Within DFT (LDA), Heusler ZrPd₂In is found to have a near-Fermi-level density of states (DOS, window half-width ≈ 0.2 eV) of 0.664 states/eV per atom and an average Fermi velocity of 3.917 10⁵ m/s.
Within DFT-r2SCAN, tetragonal LuMo₅ (P4/mmm) (uniaxial [100] strain of +1%, laterally clamped) is found to have a near-Fermi-level density of states (DOS, window half-width ≈ 0.2 eV) of 0.735 states/eV per atom, a strain-induced change in total energy of 1.836 meV atom⁻¹ and a uniaxial tensile stress (negative in compression) of 3.492 GPa.
hexagonal Hf₂S (dihafnium sulfide) (P6₃/mmc) ((10-10) plane strained biaxially by +1.2%) was studied in DFT-PBEsol (remark: doubtful), where its near-Fermi-level density of states (DOS, window half-width ≈ 0.2 eV) equals 0.496 states/eV per atom.
Within r²SCAN-L, orthorhombic Pt₂Pd₂Mg (Immm) (cell parameters taken from Pt₂Pd₂Zn) is found to have a near-Fermi-level density of states (DOS, window half-width ≈ 0.2 eV) of 0.917 states/eV per atom.
Within DFT (LDA), MnNiO2 (Cmmm) (at 12 GPa) is found to have a near-Fermi-level density of states (DOS, window half-width ≈ 0.2 eV) of 0.715 states/eV per atom, a spin polarization near the Fermi level of 13.78 % and a maximum spin magnetic moment on a single atom of 3.688 μB.
Within DFT-HSE06, rhombohedral ZrAs (zirconium monoarsenide) (R3m) is found to have a near-Fermi-level density of states (DOS, window half-width ≈ 0.2 eV) of 0.170 states/eV per atom and an average Fermi velocity of 3.398 10⁵ m/s.
Nb4VRu (P4/mmm) was studied in DFT-HSE06, where its near-Fermi-level density of states (DOS, window half-width ≈ 0.2 eV) equals 0.711 states/eV per atom.
Within DFT-HSE06, tetragonal CaPtAgGe₂ (I-4m2) is found to have a near-Fermi-level density of states (DOS, window half-width ≈ 0.2 eV) of 0.359 states/eV per atom, a Hill shear modulus of 30.33 GPa, a Hill-averaged Young's modulus of 82.04 GPa, an elastic constant C11 of 139.6 GPa, an elastic constant C12 of 47.23 GPa and an elastic constant C13 of 81.17 GPa.
Within OFR2, Ta2TiGeSi5 (C2) is found to have a near-Fermi-level density of states (DOS, window half-width ≈ 0.2 eV) of 0.248 states/eV per atom.
Within DFT-HSE06, orthorhombic TaPt₂ (Cmcm) is found to have a near-Fermi-level density of states (DOS, window half-width ≈ 0.2 eV) of 0.279 states/eV per atom.
Within DFT-HSE06, tetragonal Ru₂AuAl₃ (P4/mmm) (cell parameters taken from Ru₂CuAl₃) is found to have a near-Fermi-level density of states (DOS, window half-width ≈ 0.2 eV) of 0.167 states/eV per atom.
Within DFT-r2SCAN, cubic ScCuZnAl (F-43m) is found to have a near-Fermi-level density of states (DOS, window half-width ≈ 0.2 eV) of 0.267 states/eV per atom, an average Fermi velocity of 8.671 10⁵ m/s, an intraband plasma frequency ωp (isotropic average) of 5.894 eV and a mean ρ0 × λ over crystal directions of 12.11 10⁻¹⁶ Ω m².
tetragonal PtAg₈ (I4/mmm) was studied in WC, where its near-Fermi-level density of states (DOS, window half-width ≈ 0.2 eV) equals 0.258 states/eV per atom.
Within rev-vdW-DF2+U, tetragonal ErFe₂Si₂ (I4/mmm) (biaxially strained by +2% in the (001) plane, cell otherwise fixed) (remark: doubtful) is found to have a near-Fermi-level density of states (DOS, window half-width ≈ 0.2 eV) of 0.964 states/eV per atom.
hexagonal BaGa₂Sn₃ (P6/mmm) was studied in optB88-vdW (remark: doubtful), where its near-Fermi-level density of states (DOS, window half-width ≈ 0.2 eV) equals 0.439 states/eV per atom.
tetragonal TiRh₄Zn₂Ge (P4/mmm) was studied in r²SCAN+D3(BJ), where its near-Fermi-level density of states (DOS, window half-width ≈ 0.2 eV) equals 0.278 states/eV per atom.